With r2SCAN meta-GGA, we obtain for SrLaTa2O3N3 [P1] (remark: signs depend on the cell's orientation) a piezoelectric constant d31 of -8.5 pC/N, a piezoelectric constant d32 of -8.8 pC/N, a piezoelectric constant d33 of 43.9 pC/N, a piezoelectric constant d34 of 0.9 pC/N, a piezoelectric constant d35 of -3.1 pC/N and a piezoelectric constant d36 of -2.7 pC/N. With r²SCAN and HSE06, we obtain for MgRhF6 [P312] (remark: signs depend on the cell's orientation) a piezoelectric constant d14 of -7.2 pC/N and a piezoelectric constant d22 of 3.1 pC/N. With r²SCAN+rVV10 and r²SCAN, we obtain for ZnGaAlTe2Se2 [P1] (remark: signs depend on the cell's orientation) a piezoelectric constant d11 of 1.2 pC/N, a piezoelectric constant d12 of -0.3 pC/N, a piezoelectric constant d13 of -0.5 pC/N, a piezoelectric constant d14 of -1.5 pC/N, a piezoelectric constant d15 of 0.7 pC/N and a piezoelectric constant d16 of -0.2 pC/N. With r2SCAN meta-GGA, we obtain for HfTi2Pt4Sb4 [I-42m] (remark: signs depend on the cell's orientation) a piezoelectric constant d14 of -3.4 pC/N and a piezoelectric constant d36 of -2.2 pC/N. Calculations on hexagonal LaPO4 with r2SCAN meta-GGA (remark: signs depend on the cell's orientation) yield a piezoelectric constant d14 of -0.3 pC/N. Calculations on Mg2Sn3O8 [P63mc] with r2SCAN meta-GGA (remark: signs depend on the cell's orientation) yield a piezoelectric constant d15 of -1.2 pC/N, a piezoelectric constant d31 of 1.3 pC/N and a piezoelectric constant d33 of -5.6 pC/N. With r²SCAN+rVV10 and r²SCAN, we obtain for Sr2ScGaSe5 [Cmc21] (remark: signs depend on the cell's orientation) a piezoelectric constant d15 of 3.4 pC/N, a piezoelectric constant d24 of -1.2 pC/N, a piezoelectric constant d31 of 0.6 pC/N, a piezoelectric constant d32 of 5.8 pC/N and a piezoelectric constant d33 of -3.3 pC/N. With r²SCAN+rVV10 and r²SCAN, we obtain for ordered Hg0.25Cd0.75S [Pmn21] (remark: signs depend on the cell's orientation) a piezoelectric constant d15 of -19.7 pC/N, a piezoelectric constant d24 of -19.4 pC/N, a piezoelectric constant d31 of -6.4 pC/N, a piezoelectric constant d32 of -6.5 pC/N and a piezoelectric constant d33 of 12.3 pC/N.